With rev-vdW-DF2//r2SCAN+rVV10, we obtain for the reaction Cl* + H* → HCl(g) (recombinative desorption) at the two atoms of one dimer (Ge-Cl and Ge-H) on Ge0.875Sn0.125(001)-(2×1) at the Ge in-plane lattice parameter (ε = −1.9%), otherwise clean (2.56 nm² surface cell) (remark: not checked against measurements; one random arrangement of the alloy) an overall reaction energy, products separated of 1.52 eV, a reaction energy ΔE before by-product desorption, products adsorbed of 1.29 eV and a desorption energy of the gas-phase product of 0.23 eV.
Calculations on an O atom (of a hydroxyl; neighbours Zn at 1.97 Å (which has 4 O), Zn at 2.07 Å (4 O), Zn at 2.15 Å (4 O); H at 1.006 Å; 1.01 Å from the defect) at interstitial H (charge +1; as a hydroxyl; nearest metals Zn at 2.4 Å, Zn at 2.5 Å, Zn at 2.6 Å, In at 2.7 Å and Zn at 2.8 Å) in amorphous In-Zn mixed oxide with a molar In-to-Zn ratio of 1:3 (broadened by 1 eV, energy scale aligned to the experimental peak of ZnO) with r2SCAN with a full core hole (remark: not checked against measurements; a learned potential made the glass; includes a lasting rearrangement of the glass) yield an O K-edge XAS cross section at the maximum of the sole peak of 1.48 Mb.
With optB88-vdW//rev-vdW-DF2, we obtain for the reaction CH2CNH* → CH2CN* + H* on Si-terminated CoSi2(111) (remark: the same calculation in rev-vdW-DF2 missed its lab check) a reaction barrier measured from the adsorbed reactant of 1.43 eV and an Ea,app (from the gas-phase reactant) of -0.68 eV.
Calculations on the gas-phase dissociation of the weakly bound complex CH3CCl3⁻ into CCl3CH2 and H⁻ (parent molecule: 1,1,1-trichloroethane) with ωB97M-V//ωB97X-D3(BJ) (remark: not checked against measurements) yield a 0 K dissociation energy of 4.46 eV.
With HSE06 on r2SCAN geometries, we obtain for shear displacement of 1/6[11-2] across the (111) slip plane in zinc selenide in F-43m (glide set, free-electron concentration of 2×10²⁰ cm⁻³) (remark: not checked against measurements) an unstable SFE with out-of-plane relaxation only of 706 mJ/m² and a generalised stacking fault energy at complete slip, with relaxation restricted to the normal direction of 15.0 mJ/m².
Calculations on the reaction Ga* + F* + CH3COOH(g) → Ga(CH3COO)* + HF(g) at a top Ga atom (originally bonded to 3 F and 2 O) on fluorinated β-Ga2O3(010), with 11.6 F per nm² (1.37 nm² cell) with RPBE//r2SCAN+rVV10 (remark: not checked against measurements; the surface is metastable, as it has a lower form) yield a ΔE_uptake of the ligand of -0.54 eV.
With r2SCAN meta-GGA, we obtain for Cl-doped Σ5 (310)[001] symmetric tilt grain boundary in fcc Rh (solute concentration per unit boundary area: 1.09 nm⁻²) (remark: this method missed its lab check) an energy change on moving the solute from its most stable bulk Rh site to the most stable segregation site (negative if bound) of -1.62 eV.
With ωB97M-V//ωB97X-D3(BJ), we obtain for gaseous Nb(NtBu)F2⁻ (singlet, anion of: (tert-butylimido)difluoroniobium) an E(triplet) − E(singlet) of 0.31 eV.